Calculated properties

HSE06 on r²SCAN geometries predicts that an In atom (bonded to 5 O; 3.57 Å from the defect) at an O vacancy (charge 0; the missing O was bonded to 3 In and 1 Ga; nearest metals In at 1.8 Å, Ga at 1.9 Å, In at 2.6 Å, In at 3.4 Å and In at 3.6 Å) in amorphous In-Ga-Zn-O (In:Ga:Zn = 2:1:1) (remark: such values missed their lab check, which had only other elements; a learned potential made the glass; the sign means little, as η is near 1) has a C_Q (e²qQ/h) of ¹¹⁵In of -188 MHz.

scalar-relativistic ωB97M-V gives a two-atom system of uncharged Mn and In in free space (vs. E_cm, classical scattering on the repulsive part of V(r), lowest state found) (remark: not checked against measurements) a σ_m at 100 eV of 4.49 Å², a σ_m at 300 eV of 2.70 Å², a σ_m at 1000 eV of 1.43 Å² and a σ_m at 3000 eV of 0.761 Å².

rev-vdW-DF2//r²SCAN+rVV10 predicts that the reaction N-H* + SiMe3(NHSiMe3) → N-SiMe3* + SiMe3(NH2) (SiMe3(NHSiMe3) = hexamethyldisilazane) on amorphous Si3N4 with 4.3 NH2 and 4.3 NH per nm² (1.16 nm² cell) (remark: not checked against measurements; its edge-sharing tetrahedra may be unusually reactive; one patch of a glass that a learned potential made; the slab has a lower form) has an energy of the adsorbed products relative to the separated reactants of -0.94 eV, a net reaction energy with reactants and products at infinite separation of -0.19 eV and a ΔE_des (gaseous product) of 0.75 eV.

transition-state theory on HSE06-D3(BJ)//r²SCAN+rVV10 predicts that the reaction SbH3(g) → SbH2* + H* (dissociative adsorption) at the two atoms of one dimer (bare Ge and bare Ge) on clean silicon (001) surface with a 2×1 reconstruction (2.36 nm² supercell) (remark: r2SCAN+rVV10 missed its lab check on barriers; a barrierless path may exist) has a log10 of the reaction rate per free site in s⁻¹ from the gas at 1 Torr and 600 °C of 4.4, a log10 of the reaction rate per free site in s⁻¹ from the gas at 1 Torr and 800 °C of 4.1, a log10 of the reaction rate per free site in s⁻¹ from the gas at 1 Torr and 1000 °C of 3.9, a log10(k/s⁻¹) from the adsorbed state at 400 °C of 7.3, a log10(k/s⁻¹) from the adsorbed state at 600 °C of 8.5 and a log10(k/s⁻¹) from the adsorbed state at 800 °C of 9.2.

HSE06 predicts that O at an interstitial site in amorphous Ga-Zn oxide (Ga:Zn = 1:2 at. ratio) (E_F = E_c, μ = ½E(O2), O_a–O_b peroxo species when q = 0, r(O_a–Ga) = 1.89 Å, r(O_a–Zn) = 2.03 Å, r(O_b–Zn) = 2.05, 2.23, 2.24 Å) (remark: a learned potential made the glass; not checked against measurements, and a related check on crystals missed; a single hole may be bound too weakly; one site in one model) has an E_form, charge state -1 of -0.59 eV.

HSE06-D3//r²SCAN+rVV10 predicts that CO adsorbed on fluorinated rutile TiO2(110), with 5.2 terminal F and 5.2 bridging F per nm² (coverage 0.87 per nm², intact) (remark: not checked against measurements; depends on the slab's thickness; the surface is metastable, as it has a lower form) has a binding energy to the surface (negative if bound) of -0.18 eV.

RPA@PBEsol//r²SCAN+rVV10 predicts that the reaction O(surface) + H2S(g) → S(surface) + H2O(g) on initially bare bixbyite In2O3(111), after replacing 1.7 O per nm² by S (1.78 nm² supercell) (remark: not checked against measurements) has an average ΔE of reaction over the coverage range from zero to the present coverage of -1.28 eV.

ωB97M-V//ωB97X-D3(BJ) predicts that gaseous Cr(acac)2 (name: bis(acetylacetonato)chromium) has a chromium 3d content of the orbital vacated by vertical electron removal of 57 %, an oxygen 2p content of the orbital vacated by vertical electron removal of 25 %, a carbon 2p content of the orbital vacated by vertical electron removal of 15 % and a r_rms of the orbital vacated on vertical ionisation of 1.9 Å.

a mean-field microkinetic model on rev-vdW-DF2 (worse than guessing on published processes) predicts that thermal ALD of Mo on Mo(110) from MoCp(CO)2(NO), then O2, then CH3OH (doses: 10 Pa for 2 s then 100 Pa for 10 s then 100 Pa for 10 s, with 5 s purges) (remark: this model missed its lab check; the model has no sink for the precursor's carbon, so any that stays limits growth; saturation is unsure, as dense layers rebuild the surface; self-limited growth) has a net Mo loading per cycle at T = 400 °C of 0.62 atoms/nm².

r²SCAN-D4//ωB97X-D3(BJ) predicts that the process CH2FO(g) + e⁻ → HCHO(g) + F⁺(g) + 2e⁻ (parent molecule: fluoromethoxy radical) (remark: not checked against measurements) has a reaction threshold energy from thermochemistry at 0 K of 19.68 eV.

PBE0-D3(BJ)//ωB97X-D3(BJ) gives the gas-phase dissociative ionization e⁻ + Nb(NtBu)Br → Nb(NtBu)⁺ + Br + 2 e⁻ (remark: not checked against measurements) a reaction threshold energy from thermochemistry at 0 K of 10.51 eV.

r2SCAN predicts that a substitutional fluorine impurity (F_O) in amorphous In-Ga-Zn-O of composition In:Ga:Zn = 4:1:1 (E_F = E_CBM, μ referenced to ½F2 and ½O2) (remark: a learned potential made the glass; not checked against measurements; the sites that gave a value needn't be typical; some sites trap no further electrons; some of its traps are shallow in r2SCAN, and may ionise in a larger cell) has a standard deviation of the defect formation energy across sites (q = -1) of 0.73 eV.

HSE06 predicts that polar orthorhombic (Pca21) ZrO2 with Ca on 3.12% of the cation sites and Ta on 6.25% of the cation sites (stress-free, one quasi-random Zr29Ta2CaO64 cell, single domain, axis 1 the long one and 3 along the polarization as counted from fluorite) (remark: not checked against measurements) has a stiffness tensor element c11 of 337 GPa, a stiffness tensor element c22 of 393 GPa, a stiffness tensor element c33 of 386 GPa, a stiffness tensor element c23 of 127 GPa, a stiffness tensor element c13 of 96 GPa and a stiffness tensor element c12 of 129 GPa.

ωB97M-V/SMD//B3LYP-D4 predicts that the aqueous cleavage of the P-O bond of PO(OH)2-OPO(OH)2 (a cluster model of phosphosilicate glass) by water (helped by H3PO4) (3 further explicit waters, etchant at 1 mol/L, direct path with no adduct) (remark: this method missed its lab check) has a ΔG of the reactant complex vs. separated reactants (25 °C) of -37.1 kJ/mol, a Gibbs free energy of the transition state (P–O formation, P–O cleavage and 2 H transfers) relative to the separated reactants at 25 °C of 77.2 kJ/mol and a ΔG(separated reactants → product complex) at 25 °C of -60.0 kJ/mol.

harmonic transition-state theory on r²SCAN+rVV10//rev-vdW-DF2 gives the reaction Zn(iPr-amd)(C2H5)* → Zn(C2H5)* + iPr-amd* on Cu(111) (iPr-amd: N,N'-diisopropylacetamidinate) (remark: the same calculation in rev-vdW-DF2 missed its lab check on barriers) a lg(k_fwd/s⁻¹) at 200 °C of 12.1, a lg(k_fwd/s⁻¹) at 300 °C of 12.2, a lg(k_fwd/s⁻¹) at 400 °C of 12.2, a log10(k_rev/s⁻¹) at 300 °C, per site at unit coverages of 9.8 and a log10 of the reactive sticking coefficient at 300 °C of 0.0.

scalar-relativistic ωB97M-V gives a two-atom system of uncharged Ne and Sn in free space (lowest potential curve found, separated-atom asymptote set to zero) (remark: not checked against measurements) a pair potential V(r) at r = 0.5 Å of 988.1 eV, a pair potential V(r) at r = 0.6 Å of 559.1 eV, a pair potential V(r) at r = 0.7 Å of 337.4 eV, a pair potential V(r) at r = 0.8 Å of 215.4 eV, a pair potential V(r) at r = 0.9 Å of 141.1 eV and a pair potential V(r) at r = 1 Å of 89.14 eV.